First-principles data

Y2NiAl4Ge2 [I4/mmm], -1.2% biaxial strain in the (110) plane by PET-OMat-S (machine-learned potential) -> strain-induced change in total energy 3.495 meV/atom, average in-plane normal stress (+ tensile, − compressive) -2.536 GPa
CdHg3S2Te2 [R3m], +2% uniaxial strain along [1-100] by GGA-PBEsol -> strain-induced change in total energy 1.211 meV/atom, uniaxial stress (tension positive) 0.766 GPa
anosovite-type tantalum(V) nitride, +1% biaxial strain in the (100) plane by r²SCAN -> strain-induced change in total energy 2.797 meV/atom, average in-plane normal stress (+ tensile, − compressive) 3.645 GPa
GeSb6S10 [R-3m, No. 166], -3% biaxial strain in the (0001) plane by rev-vdW-DF2 -> strain-induced change in total energy 15.45 meV/atom, average in-plane normal stress (+ tensile, − compressive) -3.522 GPa
zirconium pentatelluride [Cmcm, No. 63], +0.75% shear strain between [001] and [010] by rev-vdW-DF2 -> strain-induced change in total energy 0.010 meV/atom, shear stress σs 0.012 GPa
Ga5AlAs4Sb2 [P3m1, No. 156], -1.2% biaxial strain in the (0001) plane by GGA-PBEsol -> strain-induced change in total energy 3.430 meV/atom, average in-plane normal stress (+ tensile, − compressive) -1.790 GPa
Hf3C2Sb [P63/mmc], +0.75% biaxial strain in the (0001) plane by SevenNet-l3i5 (machine-learned potential) -> strain-induced change in total energy 1.558 meV/atom, average in-plane normal stress (+ tensile, − compressive) 2.061 GPa
Ba5Ga5Sn [P-6m2, No. 187], +3.6% biaxial strain in the (0001) plane, other dimensions held by PET-OMAD-S (machine-learned potential) -> strain-induced change in total energy 13.34 meV/atom, average in-plane normal stress (+ tensile, − compressive) 1.779 GPa
Mg2BeZn2Te5 [I-4m2], -0.8% uniaxial strain along [110] by MS0 -> strain-induced change in total energy 0.067 meV/atom, uniaxial stress (tension positive) -0.229 GPa
InGa3BP5 [R3m, No. 160], -1.5% biaxial strain in the (11-20) plane by MACE-MPA-0 (machine-learned potential) -> strain-induced change in total energy 4.248 meV/atom, average in-plane normal stress (+ tensile, − compressive) -2.276 GPa
RbCuWO4 [I-4, No. 82], +3% biaxial strain in the (001) plane, other dimensions held by r²SCAN -> strain-induced change in total energy 4.968 meV/atom, average in-plane normal stress (+ tensile, − compressive) 1.536 GPa
ZrTaNb [P3m1, No. 156], -1.2% biaxial strain in the (0001) plane by SevenNet-0 (machine-learned potential) -> strain-induced change in total energy 2.175 meV/atom, average in-plane normal stress (+ tensile, − compressive) -1.662 GPa